Computed values

As3BiGa4 (space group Pmm2), +1.5% biaxial strain in the (001) plane by PBEsol -> DOS within ~0.2 eV of E_F 0.018 states/eV per atom, strain energy 2.992 meV/atom, direction-averaged in-plane stress σ_ip (positive for tension) 1.357 GPa
Heusler Co2GaMn, at 12 GPa by PBE -> DOS within ~0.2 eV of E_F 0.518 states/eV per atom, average Fermi velocity 2.108 10⁵ m/s, spin polarization ratio near the Fermi energy 78.06 %, largest single-site spin moment (m_max) 2.565 Bohr magnetons [experimental value: Co2GaMn (L21, Fm-3m) at ambient pressure: ordered moment = 3 μB (for Mn)]
CoIrW (space group Imma) by PBEsol -> DOS within ~0.2 eV of E_F 1.259 states/eV per atom, spin polarization ratio near the Fermi energy -31.98 %, largest single-site spin moment (m_max) 0.847 Bohr magnetons
Mo5Cr2 (space group Fmmm), +2% biaxial strain in the (001) plane, other dimensions held by PBEsol -> DOS within ~0.2 eV of E_F 0.766 states/eV per atom, direction-averaged in-plane stress σ_ip (positive for tension) 11.27 GPa